Relaxed structures from a DFT study of HBr adsorbed on fluorinated α-Al2O3(1-102), with 8.2 terminal F and 8.2 bridging F per nm²

They can include metastable forms and reference structures, such as a clean host or a free molecule. Learned potentials proposed many of the starting structures, and made any amorphous part.

A slab (Al60BrF40HO70), relaxed in r2SCAN+rVV10 with the first 60 atoms held:
172
Lattice="10.7983 0 0 0.6738 11.2722 0 0 0 29" pbc="T T F"
F 8.85 0.266 5
F 0.411 1.904 5.001
F 4.666 2.52 5.001
F 7.024 4.159 5.001
F 0.482 4.775 5.001
F 2.84 6.413 5.001
F 7.095 7.029 5
F 9.453 8.667 5.001
F 2.911 9.284 5.001
F 5.269 10.922 5.001
F 1.98 0.335 6.452
F 6.678 0.714 6.452
F 8.594 2.59 6.452
F 2.493 2.968 6.452
F 4.409 4.844 6.452
F 9.107 5.222 6.452
F 11.023 7.099 6.452
F 4.922 7.477 6.452
F 6.838 9.353 6.452
F 0.738 9.731 6.452
Al 8.525 0.551 6.565
Al 0.829 1.789 6.566
Al 4.34 2.805 6.566
Al 7.442 4.043 6.566
Al 10.954 5.06 6.566
Al 3.258 6.297 6.566
Al 6.769 7.314 6.565
Al 9.871 8.552 6.565
Al 2.585 9.569 6.565
Al 5.686 10.806 6.566
O 10.213 0.896 7.395
O 4.372 1.134 7.395
O 6.029 3.15 7.395
O 10.986 3.389 7.395
O 1.844 5.405 7.395
O 6.801 5.643 7.395
O 8.458 7.659 7.395
O 2.617 7.898 7.395
O 4.273 9.914 7.395
O 9.231 10.152 7.395
Al 2.865 0.33 8.176
Al 6.187 1.45 8.176
Al 9.479 2.585 8.176
Al 2.002 3.704 8.176
Al 5.295 4.839 8.176
Al 8.616 5.959 8.176
Al 1.11 7.094 8.176
Al 4.431 8.213 8.176
Al 7.724 9.348 8.176
Al 11.045 10.468 8.176
O 8.004 1.367 8.489
O 1.796 1.802 8.488
O 3.819 3.622 8.489
O 8.411 4.057 8.489
O 10.433 5.876 8.489
O 4.226 6.311 8.489
O 6.248 8.13 8.489
O 10.84 8.565 8.489
O 2.063 10.385 8.489
O 6.655 10.82 8.489
O 10.092 2.157 9.85
O 5.493 1.727 9.851
O 1.308 3.982 9.85
O 5.908 4.412 9.851
O 7.921 6.236 9.851
O 1.723 6.666 9.85
O 3.737 8.49 9.851
O 8.336 8.92 9.851
O 10.35 10.744 9.85
O 4.153 11.175 9.851
Al 8.59 0.929 10.191
Al 1.108 2.051 10.191
Al 4.406 3.184 10.191
Al 7.723 4.306 10.192
Al 11.019 5.438 10.191
Al 3.538 6.56 10.192
Al 6.835 7.693 10.192
Al 10.151 8.814 10.191
Al 2.65 9.947 10.191
Al 5.967 11.069 10.192
O 7.099 0.094 10.913
O 1.23 0.346 10.912
O 2.915 2.347 10.91
O 7.844 2.601 10.911
O 9.528 4.603 10.912
O 3.661 4.856 10.913
O 5.344 6.856 10.912
O 10.273 7.109 10.912
O 1.159 9.111 10.911
O 6.09 9.364 10.913
Al 3.038 0.643 11.633
Al 6.355 1.766 11.635
Al 9.65 2.897 11.632
Al 2.168 4.02 11.63
Al 5.468 5.152 11.634
Al 8.782 6.274 11.635
Al 1.281 7.406 11.632
Al 4.598 8.529 11.633
Al 7.895 9.661 11.634
Al 11.211 10.783 11.632
O 4.853 0.537 11.976
O 9.45 0.967 11.973
O 0.666 2.791 11.973
O 5.268 3.223 11.977
O 7.281 5.046 11.978
O 1.081 5.477 11.974
O 3.096 7.3 11.975
O 7.695 7.731 11.978
O 9.709 9.554 11.976
O 3.511 9.986 11.976
O 2.348 0.893 13.334
O 6.944 1.331 13.339
O 8.961 3.146 13.331
O 2.756 3.582 13.327
O 4.781 5.403 13.338
O 9.37 5.836 13.337
O 0.592 7.655 13.334
O 5.186 8.092 13.333
O 7.208 9.913 13.336
O 1 10.345 13.332
Al 8.76 1.248 13.649
Al 1.28 2.365 13.648
Al 4.566 3.496 13.649
Al 0.387 5.753 13.649
Al 3.708 6.874 13.649
Al 10.324 9.127 13.649
Al 2.814 10.264 13.649
Al 5.465 0.11 13.651
Al 7.9 4.615 13.652
Al 7.001 8.008 13.652
O 10.568 1.558 14.424
O 4.731 1.797 14.428
O 6.391 3.817 14.439
O 0.547 4.056 14.429
O 2.2 6.07 14.433
O 7.163 6.304 14.44
O 8.816 8.325 14.434
O 2.974 8.565 14.432
O 4.631 10.579 14.434
O 9.588 10.819 14.433
Al 5.74 5.416 15.248
Al 3.319 0.908 15.259
Al 6.42 2.146 15.262
Al 9.942 3.154 15.278
Al 2.228 4.399 15.266
Al 8.849 6.657 15.267
Al 1.563 7.67 15.261
Al 4.66 8.909 15.261
Al 8.178 9.926 15.26
Al 11.275 11.165 15.261
F 6.354 0.109 15.375
F 8.271 1.995 15.388
F 2.172 2.365 15.368
F 4.076 4.232 15.365
F 8.8 4.604 15.382
F 10.692 6.494 15.377
F 4.59 6.873 15.366
F 6.508 8.745 15.371
F 11.208 9.122 15.37
F 2.321 11.001 15.371
F 10.268 0.162 16.827
F 3.716 0.784 16.828
F 6.031 2.428 16.814
F 10.517 2.98 16.788
F 1.932 4.705 16.833
F 6.095 5.321 16.834
F 8.501 6.943 16.827
F 1.975 7.563 16.828
F 4.341 9.186 16.829
F 8.584 9.807 16.828
Br 8.372 3.84 18.764
H 7.051 4.362 18.788

A slab (Al60BrF40HO70), relaxed in r2SCAN+rVV10 with the first 60 atoms held:
172
Lattice="10.7983 0 0 0.6738 11.2722 0 0 0 29" pbc="T T F"
F 8.85 0.266 5
F 0.411 1.904 5.001
F 4.666 2.52 5.001
F 7.024 4.159 5.001
F 0.482 4.775 5.001
F 2.84 6.413 5.001
F 7.095 7.029 5
F 9.453 8.667 5.001
F 2.911 9.284 5.001
F 5.269 10.922 5.001
F 1.98 0.335 6.452
F 6.678 0.714 6.452
F 8.594 2.59 6.452
F 2.493 2.968 6.452
F 4.409 4.844 6.452
F 9.107 5.222 6.452
F 11.023 7.099 6.452
F 4.922 7.477 6.452
F 6.838 9.353 6.452
F 0.738 9.731 6.452
Al 8.525 0.551 6.565
Al 0.829 1.789 6.566
Al 4.34 2.805 6.566
Al 7.442 4.043 6.566
Al 10.954 5.06 6.566
Al 3.258 6.297 6.566
Al 6.769 7.314 6.565
Al 9.871 8.552 6.565
Al 2.585 9.569 6.565
Al 5.686 10.806 6.566
O 10.213 0.896 7.395
O 4.372 1.134 7.395
O 6.029 3.15 7.395
O 10.986 3.389 7.395
O 1.844 5.405 7.395
O 6.801 5.643 7.395
O 8.458 7.659 7.395
O 2.617 7.898 7.395
O 4.273 9.914 7.395
O 9.231 10.152 7.395
Al 2.865 0.33 8.176
Al 6.187 1.45 8.176
Al 9.479 2.585 8.176
Al 2.002 3.704 8.176
Al 5.295 4.839 8.176
Al 8.616 5.959 8.176
Al 1.11 7.094 8.176
Al 4.431 8.213 8.176
Al 7.724 9.348 8.176
Al 11.045 10.468 8.176
O 8.004 1.367 8.489
O 1.796 1.802 8.488
O 3.819 3.622 8.489
O 8.411 4.057 8.489
O 10.433 5.876 8.489
O 4.226 6.311 8.489
O 6.248 8.13 8.489
O 10.84 8.565 8.489
O 2.063 10.385 8.489
O 6.655 10.82 8.489
O 5.492 1.727 9.85
O 10.092 2.157 9.851
O 1.307 3.981 9.851
O 5.908 4.412 9.85
O 7.922 6.236 9.851
O 1.723 6.666 9.851
O 3.737 8.49 9.851
O 8.337 8.921 9.851
O 10.351 10.744 9.851
O 4.152 11.175 9.85
Al 8.59 0.929 10.191
Al 1.108 2.051 10.191
Al 4.405 3.184 10.191
Al 7.723 4.306 10.192
Al 11.019 5.438 10.191
Al 3.538 6.56 10.191
Al 6.835 7.693 10.191
Al 10.151 8.814 10.191
Al 2.65 9.947 10.191
Al 5.967 11.069 10.191
O 7.099 0.093 10.91
O 1.23 0.346 10.912
O 2.914 2.348 10.911
O 7.845 2.601 10.912
O 9.528 4.601 10.912
O 3.66 4.855 10.911
O 5.344 6.857 10.911
O 10.273 7.109 10.912
O 1.159 9.111 10.913
O 6.09 9.364 10.913
Al 3.037 0.643 11.632
Al 6.353 1.765 11.631
Al 9.651 2.897 11.634
Al 2.169 4.019 11.633
Al 5.467 5.152 11.632
Al 8.782 6.274 11.633
Al 1.283 7.405 11.632
Al 4.598 8.528 11.633
Al 7.895 9.662 11.635
Al 11.21 10.784 11.634
O 4.851 0.536 11.973
O 9.451 0.968 11.978
O 0.666 2.791 11.977
O 5.267 3.222 11.973
O 7.281 5.046 11.975
O 1.082 5.476 11.975
O 3.097 7.3 11.975
O 7.696 7.732 11.976
O 9.709 9.556 11.977
O 3.511 9.985 11.975
O 2.347 0.893 13.332
O 6.94 1.325 13.33
O 8.962 3.146 13.336
O 2.757 3.583 13.335
O 4.778 5.402 13.329
O 9.37 5.835 13.334
O 0.594 7.655 13.331
O 5.188 8.093 13.335
O 7.209 9.915 13.34
O 0.999 10.348 13.338
Al 5.467 0.114 13.648
Al 4.574 3.5 13.649
Al 0.386 5.753 13.649
Al 3.713 6.87 13.649
Al 10.322 9.122 13.649
Al 2.818 10.262 13.649
Al 8.75 1.248 13.652
Al 1.28 2.363 13.651
Al 7.894 4.617 13.65
Al 7.002 8.007 13.651
O 10.567 1.561 14.44
O 4.73 1.795 14.424
O 6.388 3.817 14.43
O 0.547 4.053 14.434
O 2.203 6.07 14.432
O 7.161 6.307 14.435
O 8.815 8.322 14.428
O 2.976 8.562 14.431
O 4.636 10.578 14.431
O 9.588 10.822 14.44
Al 11.281 11.158 15.248
Al 3.321 0.905 15.259
Al 6.407 2.15 15.281
Al 9.934 3.163 15.268
Al 2.236 4.4 15.259
Al 5.75 5.411 15.268
Al 8.847 6.656 15.263
Al 1.566 7.668 15.26
Al 4.664 8.908 15.258
Al 8.176 9.926 15.262
F 6.358 0.117 15.388
F 8.246 1.993 15.382
F 2.169 2.358 15.372
F 4.082 4.244 15.369
F 8.784 4.611 15.376
F 10.695 6.491 15.369
F 4.596 6.866 15.369
F 6.512 8.75 15.375
F 11.209 9.117 15.367
F 2.332 10.998 15.365
F 10.334 0.128 16.834
F 3.727 0.776 16.826
F 5.943 2.534 16.79
F 10.366 3.029 16.827
F 1.913 4.681 16.825
F 6.17 5.328 16.834
F 8.535 6.924 16.833
F 1.972 7.556 16.828
F 4.338 9.183 16.825
F 8.627 9.757 16.813
H 9.005 0.395 18.77
Br 7.844 1.213 18.759
